Calculated properties

According to HSE06 on r2SCAN geometries, an O atom (bonded to 1 Ga and 2 Zn at 1.84 to 1.91 Å) in amorphous InGaZnO₄ quenched at 3 K/ps (defect-free, quenched sample 4) (remark: such values missed their lab check; a learned potential made the glass) has an oxygen-17 quadrupolar coupling C_Q of 5.98 MHz.